Ca6 In3 Zn1 in P21/m, #11 | r²SCAN | bare plasma frequency ωpl 1.57 eV | vF,rms 2.88 ×10⁵ m/s | bulk resistivity × electron mean free path 60.2 ×10⁻¹⁶ Ω m² | minimum plasma energy ħω_p 1.19 eV | highest plasma frequency ωp in any direction 1.96 eV | ρλ along the most favorable axis 38.6 ×10⁻¹⁶ Ω m²
Ba2 P1 Sb1 Zn1 in P21/m, #11 | r2SCAN with spin–orbit coupling | spin-orbit-induced spin splitting in the valence band 0.00 meV | spin-splitting coefficient αVB 0.00 eV Å | SOC-induced conduction-band spin splitting 0.00 meV | conduction-band spin-splitting coefficient α 0.00 eV Å
Al1 Ta1 Zr2 in P4/mmm, #123 | r²SCAN | λ at the reflectance dip 580 nm | R at the reflectance dip 49 %
BaCoGe2 in Cmcm | r²SCAN | single-crystal elastic constant C11 72.9 GPa | single-crystal elastic constant C12 33.5 GPa | single-crystal elastic constant C13 43.1 GPa | single-crystal elastic constant C22 99.4 GPa | single-crystal elastic constant C23 47.8 GPa | single-crystal elastic constant C33 108 GPa